r2SCAN+U+rVV10 predicts that CuReO4 (I-4) has a shear elastic modulus of 6 GPa and an E of 16 GPa.
r2SCAN+rVV10 predicts that LiRh5In6 (Pmmn) has a calculated energy gap of 0.00 eV.
r2SCAN predicts that LiMg2AlF8 (P-421m) has a volume of 10.3 Å³/atom.
r2SCAN+rVV10 gives O at infinite dilution in Sc3TaC3 (I4132) a solution energy of O on the C site of -6.72 eV, a C-site substitutional solution enthalpy of O at solute saturation of 0.29 eV and a change in supercell volume on replacing one carbon atom with oxygen of -2.5 Å^3.
r2SCAN+U gives Y6WMo5O18 (P21) a calculated energy gap of 2.64 eV.
r2SCAN predicts that Ni2Hf7O12 (I-4m2) has a crystallographic density Dx of 10.56 g/cm^3, a formation energy with respect to competing phases of 118 meV per atom and an E_coh per atom of 7.40 eV per atom.
r2SCAN gives CaBiO(CO3)F (Pcca) a net magnetic moment μ of 0.00 μB per atom.
r2SCAN+rVV10 gives CsHfTe2 (R-3m) a shear elastic modulus of 23 GPa and an E of 58 GPa.